[HSE06 on r²SCAN geometries] amorphous phase of InGaZnO₄ (3 K/ps quench), O atom (bonded to 1 In, 1 Ga and 2 Zn; 3.26 Å from the defect) at interstitial H (charge -1; as H on metal; nearest metals Zn at 1.8 Å, In at 1.9 Å, Zn at 2.5 Å, In at 3.4 Å and Zn at 3.5 Å) (remark: such values missed their lab check; a learned potential made the glass; usually not the lowest form at this charge; includes a lasting rearrangement of the glass): electric quadrupole coupling constant C_Q of the O-17 nucleus = -2.69 MHz